First-principles data

Within GGA-PBEsol, a (10-10) film of ScInTe2 (about 11 Å thick (on the ordered crystal's own axes), with Tl for the outermost In) is found to have a work function of 3.66 eV.
ordered In0.8Ga0.2P0.2As0.8 (Cm) was studied in HISS, where its mean electron mass equals 0.05 m_e.
GaPd2Mg (Fm-3m) was studied in DFT-LDA, where its density of states within about 0.2 eV of the Fermi level equals 0.398 states/eV per atom and its mean Fermi velocity equals 8.612 10⁵ m/s.
Within GGA-PBEsol, the Au_Hg defect in HgTlAsS3 (Cmce) (1 of 4 replaced) is found to have a calculated widest gap near the Fermi level of 0.712 eV and a calculated gap between filled and empty levels of 0.000 eV.
Te substituting for Br in NaHClBr (Cm) (1 in 9) was studied in DFT-LDA, where its net spin moment of the cell equals 1 μB and its largest spin moment on one atom equals 0.343 μB.
AgCuGa2Te3Se (P1) was studied in GGA-PBEsol, where its volume equals 26.8 Å³/atom.
Within SOGGA, the Ru_Mg defect in chalcopyrite MgSiP2 (1 of 10 replaced) is found to have a net spin moment of the cell of 1.999 μB and a largest spin moment on one atom of 0.833 μB.
The (0001) surface of AgPd2Sc4 (R-3m) (7.4-Å-thick slab) was studied in PET-OMat-S (machine-learned potential), where its surface energy equals 0.86 J/m2.
The Sc_Ti defect (12-fold site) in Co2Ti5 (P-1) (1 of 20 replaced) was studied in HSE (remark: doubtful: the cell isn't fully relaxed), where its substitution energy equals 0.73 eV.
The As_N defect (site 3 of 4) in ordered In2.5Ga0.5N2Sb (Cm) (with 25% arsenic) was studied in HSE, where its density of states within about 0.4 eV of the Fermi level equals 0.102 states/eV per atom.
Within optB88-vdW, a nanosheet of PdBr3 (C2/m) (2-layer stack) is found to have a work function of 6.06 eV.
NiCuIr2 (Pmm2) was studied in PET-OMat-S (machine-learned potential), where its energy of mixing from IrNi and IrCu in the Pmmn structure equals 15.37 meV/atom.
The Rh_Ga defect (site 2 of 2) in monoclinic Ga2S3 (Cc) (1 of 12 replaced) was studied in WC, where its net spin moment of the cell equals 2 μB and its largest spin moment on one atom equals 0.963 μB.
Within vdW-DF2, the (100) surface of NiCdF4 (Cmmm) (10.4-Å-thick slab) (remark: doubtful: it includes the strain energy of another functional's geometry) is found to have a surface energy of 0.70 J/m2.
Within r²SCAN, the (110) surface of In2AsBi (I-42d) (4.6-Å-thick slab) is found to have a mean distance to the nearest neighbour of 2.678 Å, a distance between the film's outermost nuclei of 3.328 Å and a shortest distance between two atoms of 2.602 Å.
Pb substituting for Hg in Cd2HgTe3 (Cc) (1 in 6) was studied in DD-RSH-CAM, where its calculated widest gap near the Fermi level equals 1.028 eV and its calculated gap between filled and empty levels equals 1.028 eV.